DFT results

Ac2YTl3Te6 (C2/m), -1% biaxial strain in the (010) plane; MACE-MPA-0 (machine-learned potential); atomic volume 38.6 A^3/atom
ordered Cd0.75Hg0.25S0.25Se0.25Te0.5 (Amm2); PET-OMAD-S (machine-learned potential); transverse sound velocity vt of the polycrystalline aggregate 1.473 km/s; Debye temperature from elastic constants 158.5 K
Nb6MoPt (Pm-3); r2SCAN; atomic volume 17.5 A^3/atom
Hf2ZrC3 (I4/mmm); HSE06; atomic volume 12.6 A^3/atom
ordered CdSe0.125Te0.875 (P-4m2); PET-OMat-S (machine-learned potential); Hill shear modulus 13.38 GPa; VRH Young's modulus 35.65 GPa; elastic constant C11 57.31 GPa; elastic constant C12 19.07 GPa; elastic constant C13 29.98 GPa; elastic constant C33 45.75 GPa
L12 NiPt3 (Pm-3m); r2SCAN; mass density 18.70 g cm⁻³; nearest-neighbor distance averaged over all atoms 2.724 Å; lattice parameter a 3.852 Å; average nearest-neighbor distance at the 12-coordinate Ni site 2.724 Å
Sc2Se (P-3m1); r2SCAN; lattice parameter a 3.639 Å; length of lattice vector c 5.961 Å; mass density 4.103 g cm⁻³; nearest-neighbor distance averaged over all atoms 2.696 Å
Ga3Al3As4Sb2 (Cm); r2SCAN; CBM effective mass 0.08 mₑ